DFT results

DFT-PBEsol predicts that the (110) surface of Cs2NaInCl6 [Fm-3m] (11.1 Å film) has a CBM depth below vacuum of 3.8 eV. DFT-PBE gives a neutral Bi vacancy in Sr4Bi3 [I-43d] (28-atom cell, Bi-rich) an E<sub>f</sub> of 0.6 eV. PBE0@PBE predicts that the (110) surface plane of rock salt SeSr [Fm-3m] (13.2-Å-thick slab) has a calculated band gap of 3.5 eV. Experimentally, bulk SeSr (NaCl structure, Fm-3m) has a band gap of 3.81 eV (2 K, indirect, X-Gamma). DFT-PBE gives the (11-20) surface plane of N<sub>2</sub>NbV [P-6m2] (4.3-Å-thick slab) a surface formation energy of 2.8 J/m^2. PW91 predicts that the (100) surface plane of Cs<sub>2</sub>Se<sub>3</sub> [Cmc2<sub>1</sub>] (4.1-Å-thick slab) (remark: doubtful: it includes the strain energy of another functional's geometry) has a surface formation energy of 0.2 J/m^2. DFT-PBEsol predicts that the (010) surface of Ga2AlAs3 [Cm] (12.1 Å film) has a CBM depth below vacuum of 4.2 eV. DFT-PBEsol gives the (100) surface plane of ordered ZnS<sub>0.6</sub>Se<sub>0.2</sub>Te<sub>0.2</sub> [Imm2] (7.9-Å-thick slab) an average nearest-neighbor distance ⟨d<sub>NN</sub>⟩ of 2.333 Å, a slab thickness d between the centres of the outermost atoms of 6.814 Å and a shortest interatomic distance of 2.268 Å. revPBE predicts that substitutional cadmium on the gallium site (CdGa) (next to 1 As and 3 P) in AsGa<sub>3</sub>PSb [P3m1] (1 out of 12) has a calculated ε(lowest unoccupied) − ε(highest occupied) of 0.000 eV. DFT-PBE predicts that NiAs-type FeSe has a cell parameter a of 3.826 Å and a unit-cell parameter c of 5.015 Å. Experiment gives it a = 3.637, c = 5.958 Å (NiAs type). DFT (LDA) predicts that the (001) surface plane of arsenopyrite-type RuSbTe (9.1-Å-thick slab) (remark: doubtful: it includes the strain energy of another functional's geometry) has a surface formation energy of 1.1 J/m^2. DFT-PBE gives AgCl<sub>2</sub>Na [P4/mmm] (remark: doubtful: it includes the strain energy of another functional's geometry) a formation energy per atom of -1.1 eV atom⁻¹. DFT-PBE gives TaTi [Cmmm] (remark: doubtful: it includes the strain energy of another functional's geometry) a formation energy per atom of 0.1 eV atom⁻¹. DFT-PBEsol gives the (100) surface plane of Nb<sub>3</sub>V [Pmma] (6.4-Å-thick slab) a surface formation energy of 2.7 J/m^2. DFT-PBE predicts that the (100) surface plane of Cu<sub>2</sub>NiSn [Ama2] (8.6-Å-thick slab) has a vacuum work function of 4.6 eV. DFT-PBE predicts that CNbTa [P3m1] has a mean atomic volume of 14 Å³ per atom. DFT-PBEsol predicts that the (010) surface of ZrO2 [Pca21] (10.1 Å film) has a surface formation energy of 1.8 J/m^2. As measured, ZrO2 (amorphous) has a mean surface energy of 0.5 J/m² (surface in air, drop solution calorimetry).